Simulation summary

| Compound | Symmetry | Theory | Remark | Formation energy [eV per atom] |
|---|---|---|---|---|
| Ag₃Cu₃Pb₂ | Pmm2, no. 25 | RPBE | doubtful: it includes the strain energy of another functional's geometry | 0.25 |